At the HSE06+SOC level, Zn substituting for Tl (9-fold site) in GdTl₉Te₆ (I4/m) (1 in 18) (remark: doubtful) shows a net spin magnetic moment per cell of 14.83 μ_B, a highest spin moment of any atom of 6.856 μ_B and a maximum magnitude of the site-projected orbital moment of 0.011 μ_B.

According to r²SCAN+rVV10, Se substituting for Br in Rb₄PbBr₆ (R-3c) (8.33% Se) has a net spin magnetic moment per cell of 1 μ_B and a highest spin moment of any atom of 0.404 μ_B.

According to HSE06, Hf substituting for Sn in NaCl-type SnSe (3.7% Hf) (remark: doubtful) has a net spin magnetic moment per cell of 0.000 μ_B.

According to r²SCAN+rVV10, Au substituting for Fe in LiLa₂FeO₆ (R-3) (1 in 4) (remark: not the ground state) has a net spin magnetic moment per cell of 9 μ_B and a highest spin moment of any atom of 2.454 μ_B.

According to LDA, P substituting for S (site 3 of 3) in ZrSn₂S₃Se₃ (P3m1) (1 in 12) has a net spin magnetic moment per cell of 1 μ_B and a highest spin moment of any atom of 0.481 μ_B.

According to r²SCAN+D4, As substituting for Se (site 3 of 7) in Mg₂Cd₄HgSe₇ (R3m) (1 in 28) (remark: doubtful: the moment doesn't fit the electron count, so bands are partly filled on this k-mesh) has a net spin magnetic moment per cell of 0.556 μ_B and a highest spin moment of any atom of 0.134 μ_B.

According to r²SCAN+rVV10, As substituting for Ni (site 1 of 2) in CaNi₄O₈ (R-3m) (1 in 8) has a net spin magnetic moment per cell of 5 μ_B and a highest spin moment of any atom of 1.691 μ_B.

At the r2SCAN level, I substituting for Te (4-fold site) in K₆InTe₄Cl (P6₃mc) (1 in 8) shows a net spin magnetic moment per cell of 1 μ_B and a highest spin moment of any atom of 0.247 μ_B.

At the LDA level, Bi substituting for Se (site 3 of 4) in Ga8Te3Se4S (P1) (1 in 8) (remark: doubtful) shows a net spin magnetic moment per cell of 0.256 μ_B and a highest spin moment of any atom of 0.047 μ_B.

According to LDA, a neutral Sn monovacancy in MnB₂SnO₆ (R-3) (40-atom cell) has a net spin magnetic moment per cell of 16 μ_B and a highest spin moment of any atom of 4.135 μ_B.

According to optB88-vdW, Se substituting for Cl in LiH₃N₃C₃O₃Cl (R3m) (1 in 4) has a net spin magnetic moment per cell of 1 μ_B and a highest spin moment of any atom of 0.500 μ_B.

At the r2SCAN level, a neutral Ga monovacancy (site 1 of 4) in GeGa₄Se₇ (Pc) (48-atom cell) shows a net spin magnetic moment per cell of 1 μ_B and a highest spin moment of any atom of 0.299 μ_B.

According to PBEsol, a neutral O monovacancy (3-fold site) in β-LiFePO₄ (28-atom cell) has a net spin magnetic moment per cell of 16 μ_B and a highest spin moment of any atom of 3.495 μ_B.

According to r2SCAN, Au substituting for Hf in tetragonal SrHfO3 (I4/mcm) (1 in 8) has a net spin magnetic moment per cell of 1 μ_B and a highest spin moment of any atom of 0.420 μ_B.

At the r2SCAN level, Mg substituting for Ca (6-fold site) in Ca4IrO6 (R-3c) (1 in 16) shows a net spin magnetic moment per cell of 4 μ_B and a highest spin moment of any atom of 0.619 μ_B.

According to mBJ, Pb substituting for Na in NaBeAs (P63/mmc) (1 in 8) (remark: doubtful) has a net spin magnetic moment per cell of 0.469 μ_B and a highest spin moment of any atom of 0.119 μ_B.

At the PBEsol level, Re substituting for Al in WAlO₄ (C2/m) (1 in 8) (remark: doubtful: the moment doesn't fit the electron count, so bands are partly filled on this k-mesh) shows a net spin magnetic moment per cell of 2.235 μ_B and a highest spin moment of any atom of 1.288 μ_B.

According to PBEsol+SOC, a neutral Ta monovacancy in TaSe₂H (R3m) (28-atom cell) (remark: doubtful) has a net spin magnetic moment per cell of 0.070 μ_B, a highest spin moment of any atom of 0.128 μ_B and a maximum magnitude of the site-projected orbital moment of 0.003 μ_B.

At the HSE06+D3(BJ) level, Sn substituting for Ga (site 3 of 7) in ordered In₀.₁₂₅Ga₀.₈₇₅Te₀.₃₇₅Se₀.₆₂₅ (P3m1) (1 in 21) (remark: doubtful) shows a net spin magnetic moment per cell of 1 μ_B.

According to MS0, a neutral Bi monovacancy (site 2 of 3) in Bi₃SbSTe₅ (Cm) (30-atom cell) (remark: doubtful: the moment doesn't fit the electron count, so bands are partly filled on this k-mesh) has a net spin magnetic moment per cell of 1.445 μ_B and a highest spin moment of any atom of 0.242 μ_B.

At the r2SCAN level, Ge substituting for Nb in TlNbOF₄ (C2) (1 in 4) shows a net spin magnetic moment per cell of 1 μ_B and a highest spin moment of any atom of 0.751 μ_B.

At the r2SCAN level, a neutral Ta monovacancy in K₃Ta₂NbO₉ (Cmmm) (30-atom cell) shows a net spin magnetic moment per cell of 5 μ_B and a highest spin moment of any atom of 1.011 μ_B.

At the r²SCAN+rVV10 level, F substituting for O (site 3 of 3) in Rb₂LiAsO₄ (Cmc2₁) (1 in 24) shows a net spin magnetic moment per cell of 1 μ_B and a highest spin moment of any atom of 0.203 μ_B.

According to r2SCAN, Mn substituting for Ge in ilmenite-type ZnGeO₃ (R-3) (1 in 8) has a net spin magnetic moment per cell of 3 μ_B and a highest spin moment of any atom of 2.633 μ_B.